Computed values

compound & case & theory & remark & dissociation energy at 0 K [eV] \\
\hline
gas-phase reaction CF$_{3}$O⁻ → COF$_{2}$ + F⁻ & parent molecule: trifluoromethoxy radical & ωB97M-V//ωB97X-D3(BJ) & not checked against measurements & 2.19 \\
Ru(CO)$_{3}$ + PF$_{3}$⁺ product channel in the gas-phase dissociation of Ru(CO)$_{3}$(PF$_{3}$)⁺ & - & ωB97M-V//ωB97X-D3(BJ) & not checked against measurements & 5.83 \\
the gas-phase dissociation Ir(MeCp)(C2H4)⁺ → Ir(MeCp)⁺ + C2H4 & - & ωB97M-V//ωB97X-D3(BJ) & not checked against measurements & 2.47 \\
gas-phase dissociation SnMe2F⁺ → SnMeF⁺ + CH3 & - & ωB97M-V//ωB97X-D3(BJ) & not checked against measurements & 2.92 \\